Calculated properties

interstitial O near the interface of nitrided SiO2 on Si(110), 9.4 Å into the Si from interface 2, bonded to 2 Si at charge 0 by HSE (remark: one site in one model; shallow levels aren't counted) -> stable charge state throughout the Si band gap 0.00 e
O-vacancy–F complex near the interface of Hf0.5Zr0.5O2 on SiO2 on Si(001), 0.1 Å into amorphous Hf0.5Zr0.5O2 from interface 2, the first SiO2/Hf0.5Zr0.5O2 interface by HISS (remark: one site in one model; shallow levels aren't counted) -> stable charge state throughout the Si band gap 1 e
Si dangling bond (backed by two Si and one O) with added O near the interface of HfO2 on Si(001), 0.6 Å into the silicon from its lower (001) interface with HfO2 (interface 2) by HISS (remark: one site in one model; shallow levels aren't counted; a lower structure may be missing; the passivant also bonds to other atoms) -> stable charge state throughout the Si band gap -1 e
regular Si atom (as a self-trapping site) near the interface of HfO2/SiO2 on Si(110), 2.4 Å into the amorphous SiO2 film, measured from interface 1 (top (110) surface of Si in contact with SiO2), site with 4-fold coordination to O by HSE (remark: one site in one model; shallow levels aren't counted) -> stable charge state throughout the Si band gap 0.00 e
Si vacancy with 4 added H atoms near the Si2N2O/Si(001) interface, 3.5 Å on the silicon side of interface no. 1 by HISS (remark: one site in one model; shallow levels aren't counted) -> stable charge state throughout the Si band gap 0.00 e
regular Si-Si bond with added 2 H near the interface of Si4O5N2 on Si(001), 0.1 Å from interface 2 on the amorphous Si4O5N2 side by HISS (remark: one site in one model; shallow levels aren't counted) -> stable charge state throughout the Si band gap 0.00 e
near-interface N vacancy in Si3N4/Si(111), interface 1, depth 2.4 Å into a-Si3N4, 3 silicon neighbors by HISS (remark: one site in one model; shallow levels aren't counted) -> stable charge state throughout the Si band gap 1 e